{"compound": "Pbca-HfO2 (antipolar orthorhombic polymorph)", "system": "pinned to the (111) surface mesh of the polar phase at +3% biaxial strain, own lowest-energy film orientation", "method": "DFT (PBEsol)", "remark": "not checked against measurements", "calculated band gap [eV]": 4.1}